Calculated properties

| Formula | Space group | Case | Functional | Result |
|---|---|---|---|---|
| GeSe | - | isolated sheet, uniaxial strain of -1% in the sheet plane, transverse to the shortest primitive vector | HSE | calculated band-gap energy 1.2 eV |
| monoclinic MnFe3Ni4 | No. 10 | +0.75% equibiaxial strain in (001) | GGA-PBEsol | mean density of states in a window of roughly ±0.2 eV centred on EF 0.937 states/eV per atom; spin polarization around the Fermi energy 4.87 %; largest atomic spin magnetic moment 2.534 Bohr magnetons; strain energy per atom 1.388 meV/atom; avg. in-plane stress (+ = tension) 3.101 GPa |
| cubic NbW | No. 221 | - | SCAN | mean density of states in a window of roughly ±0.2 eV centred on EF 0.547 states/eV per atom; Fermi-surface average of vF 8.722 10⁵ m/s |
| rhombohedral MgZnO2 | No. 166 | +1% equibiaxial strain in (0001) | GGA-PBE | cell volume per atom 10 A^3/atom |